First-principles data

compound  functional  remark  adatom adsorption energy at the lower step edge, referenced to the isolated atom (negative if bound) [eV]
a single Mg adatom at a B step (with a triangular microfacet) of Cu(111)  r²SCAN+rVV10  this method missed its lab check on metal adatoms  -2.641
a single Ir adatom at a B step (with a triangular microfacet) of Al(111)  RPBE  the same calculation in r2SCAN+rVV10 missed its lab check on metal adatoms; the adatom is metastable, as it's lower once it enters or rearranges the surface  -7.549
Sb adatom at a close-packed Ni(100) step  RPBE  not checked against measurements  -4.194
single nickel adatom at an A-type step, with its square microfacet, on Os(0001)  RPBE  the same calculation in r2SCAN+rVV10 missed its lab check on metal adatoms  -4.756
isolated Ag(ads) at step B (triangular microfacet) of Ir(111)  RPBE  the same calculation in r2SCAN+rVV10 missed its lab check on metal adatoms  -2.396
Fe adatom at a close-packed Au(100) step  RPBE  the same calculation in r2SCAN+rVV10 missed its lab check on metal adatoms  -3.065
single tantalum adatom at an A-type step, with its square microfacet, on Zr(0001)  RPBE  the same calculation in r2SCAN+rVV10 missed its lab check on metal adatoms; the adatom is metastable, as it's lower once it enters or rearranges the surface; the slab's magnetism may be an artefact  -6.186
single magnesium adatom at an A-type step, with its square microfacet, on Ag(111)  RPBE  the same calculation in r2SCAN+rVV10 missed its lab check on metal adatoms  -1.469
single iron adatom at an A-type step, with its square microfacet, on Hf(0001)  RPBE  the same calculation in r2SCAN+rVV10 missed its lab check on metal adatoms; functionals disagree on its spin; the slab's magnetism may be an artefact  -4.372
single bismuth adatom at an A-type step, with its square microfacet, on Rh(111)  DFT-PBEsol  the same calculation in r2SCAN+rVV10 missed its lab check on metal adatoms  -5.602
a single Nb adatom at an A step (with a square microfacet) of Pt(111)  RPBE  the same calculation in r2SCAN+rVV10 missed its lab check on metal adatoms; the adatom is metastable, as it's lower once it enters or rearranges the surface  -7.722